Ba2Mg2CuAg [Imma] by r²SCAN -> E_f -0.1 eV per atom
TiZnAl [Immm] by PET-OMAD-S (machine-learned potential) -> E_f -0.3 eV per atom
Lu4N2O3 [C2/m] by r²SCAN -> harmonic mean of the directional hole effective masses 2.278 m_0
IrSbSe [Pmn2_1] by PBEsol -> polycrystalline shear modulus in the Voigt-Reuss-Hill approximation 74.72 GPa, VRH Young's modulus 190.4 GPa, isotropic Poisson ratio (VRH) 0.274, polycrystalline P-wave velocity 4.760 km s⁻¹, shear sound speed (polycrystalline) 2.655 km s⁻¹